Simulation summary

Compound & Space group & Theory & Polycrystalline transverse sound velocity [km/s] & θ$_{D}$ from the mean sound velocity [K] \\
\hline
monoclinic Be1 Cd1 Hg1 Se3 & #8 & GGA-PBEsol & 1.843 & 213.5 \\
monoclinic ordered Ta$_{5}$Mo$_{0.5}$W$_{0.5}$ & #12 & EAM (force field) & 2.167 & 278.4 \\